Crystal & Space group & Theory & ΔH$_{f}$ [eV atom⁻¹] \\
\hline
CrMnNa$_{2}$Se$_{4}$ & P2/m, #10 & r²SCAN & -1.05 \\
Bi$_{2}$Pd$_{7}$Te$_{2}$ & C2/m, #12 & r²SCAN & -0.26 \\
SnAgNaI$_{4}$ & Imma, #74 & r2SCAN+rVV10 & -0.70 \\
Zn$_{4}$IrMg & P6/mmm, #191 & r²SCAN & -0.24 \\
Al$_{4}$Ti$_{2}$Hf$_{3}$ & C2/m, #12 & r²SCAN & -0.35 \\
FeCuF$_{6}$ & Fm-3m, #225 & r2SCAN+U & -2.09 \\
RhPb$_{2}$F$_{7}$ & P2$_{1}$/c, #14 & r²SCAN & -2.30 \\
clinopyroxene NaScGe2O6 & - & r²SCAN & -2.43 \\
NiBaAs & P6$_{3}$/mmc, #194 & r²SCAN & -0.81 \\
Zn$_{3}$CuSc$_{3}$ & Imm2, #44 & r²SCAN & -0.32 \\
LaRh2IrB & P4/mmm & r²SCAN & -0.68 \\
PdBa$_{2}$Ge & Amm2, #38 & r²SCAN & -0.65 \\
Ag$_{2}$SrP$_{2}$ & I4/mmm, #139 & r²SCAN & -0.51 \\
H2SeBr6 & C2/c & r2SCAN+rVV10 & -0.18 \\
Mg7Ir2Au2 & P-1 & r²SCAN & -0.39 \\
AlPd$_{5}$P & P4/mmm, #123 & r²SCAN & -0.68 \\
Ca2YSn9 & P4/mmm & r²SCAN & -0.38 \\
Sr2ScPd4Sb3 & P-4m2 & r²SCAN & -0.91 \\
InPuO$_{6}$H$_{2}$ & P-1, #2 & r2SCAN+U & -1.77 \\
CeCuGa3 & I4mm & r²SCAN & -0.57 \\
Al$_{12}$Pt$_{6}$Ba & R-3m, #166 & r²SCAN & -0.90 \\
Co$_{2}$CaGeP & I4mm, #107 & r²SCAN & -0.64 \\
IrNi$_{5}$ & P-62m, #189 & r²SCAN & 0.02 \\
Na$_{2}$Rb$_{2}$SiO$_{4}$ & Pbca, #61 & r²SCAN & -2.23 \\
PdNTe & P2$_{1}$/c, #14 & r2SCAN+rVV10 & -0.17 \\
AlZrSc & P4/nmm, #129 & r²SCAN & -0.32 \\
Ca$_{2}$N$_{2}$Cl & C2/c, #15 & r²SCAN & -1.40 \\
Ag$_{3}$GdP$_{2}$S$_{8}$ & C2/c, #15 & r²SCAN & -0.67 \\
Pd$_{3}$CrSr$_{2}$As$_{4}$ & P-4m2, #115 & r²SCAN & -0.80 \\
TlTe$_{2}$O$_{6}$ & Fd-3m, #227 & r²SCAN & -0.99 \\
TaTe$_{2}$ & P6$_{3}$/mmc, #194 & r2SCAN+rVV10 & -0.40 \\
RhNi$_{2}$V$_{2}$ & C2/m, #12 & r²SCAN & -0.23 \\